| Compound | Symmetry | Case | Method | Result |
|---|---|---|---|---|
| In2GaN3 | P3m1 | -3% biaxial strain in the (0001) plane | PBEsol | energy relative to the unstrained structure 23.36 meV atom⁻¹; half-trace of the in-plane stress tensor (compression negative) -9.086 GPa |
| CsKTeCl6 | F-43m | +2% uniaxial strain along [110], other dimensions held | PBE | energy relative to the unstrained structure -0.496 meV atom⁻¹; uniaxial stress (tension positive) 0.200 GPa |
| trigonal K$_{3}$S$_{2}$O | P3, trigonal | +0.8% isotropic strain within the (0001) plane | PBE | energy relative to the unstrained structure 0.306 meV atom⁻¹; half-trace of the in-plane stress tensor (compression negative) 0.303 GPa |
| GeSb$_{2}$Se$_{2}$Te$_{2}$ | - | 2D sheet, biaxial strain ε$_{∥}$ = +2.4% | rev-vdW-DF2 | energy relative to the unstrained structure 7.938 meV atom⁻¹; mean in-plane stress (σ$_{xx}$ + σ$_{yy}$)/2 (negative in compression) 2.448 N/m |
| monoclinic ordered In$_{0.5}$Ga$_{0.5}$N | Cm, monoclinic | -1.5% strain applied along the [010] axis | PBEsol | energy relative to the unstrained structure 1.948 meV atom⁻¹; uniaxial stress (tension positive) -3.090 GPa |
| hexagonal Zr$_{5}$AgSb$_{3}$ | P6$_{3}$/mcm, hexagonal | -1.6% strain applied along the [11$\bar{2}$0] axis | PET-OMat-S (machine-learned potential) | energy relative to the unstrained structure 2.848 meV atom⁻¹; uniaxial stress (tension positive) -2.725 GPa |
| cubic PbSrTi$_{2}$O$_{6}$ | Fm$\bar{3}$m, cubic | +1% strain applied along the [001] axis | r²SCAN | energy relative to the unstrained structure 0.892 meV atom⁻¹; uniaxial stress (tension positive) 2.577 GPa |
| orthorhombic ordered Sn$_{0.5}$Ge$_{0.5}$O$_{2}$ | Cmmm, orthorhombic | +1.5% strain applied along the [001] axis | PBEsol | energy relative to the unstrained structure 2.382 meV atom⁻¹; uniaxial stress (tension positive) 4.819 GPa |